{"formula": "TiAl5Mo3Ni3", "sg": "Cmm2", "xc": "r2SCAN meta-GGA", "D_calc [g/cm3]": 6.562, "nearest-neighbor distance averaged over all atoms [Å]": 2.531, "a-axis length [Å]": 3.979, "lattice parameter b [Å]": 11.85, "lattice parameter c [Å]": 6.943, "mean separation ⟨d⟩ between titanium and its 14 closest neighbors [Å]": 2.823}
{"formula": "CsRb3Cu2O4", "sg": "Amm2", "xc": "r2SCAN meta-GGA", "largest local magnetic moment (spin contribution) [Bohr magnetons]": 0.417}
{"formula": "B1 yttrium(III) nitride", "case": "+3% strain along the [001] axis, no transverse cell relaxation", "xc": "r2SCAN meta-GGA", "frequency of the lowest Γ-point optical mode (negative values denote imaginary frequencies) [cm^-1]": 52.24}
{"formula": "BaSrCa2O2Te2", "sg": "P3m1", "case": "+3.6% biaxial strain parallel to (0001)", "xc": "r2SCAN meta-GGA", "low-frequency dielectric constant": 20.9}